First-principles data

r²SCAN predicts that BaCu2Ge2 (I4/mmm) has a net magnetic moment μ of 0.0 Bohr magnetons per atom.